Formula  Symmetry  Functional  Mean atomic volume [Å3/atom]
Sc3GaN  Pm-3m, no. 221  SevenNet-0 (machine-learned potential)  17.2
YAlF6  Fm-3m, no. 225  DFT (PBEsol)  15.7